Computed values

Task: estimate the DFT (PBEsol) result for a substitutional C impurity at the B site in tungsten boride (W<sub>3</sub>B<sub>2</sub>) (P4/mbm, No. 127) (1 out of 12).
Answer: energy of substitution 2.19 eV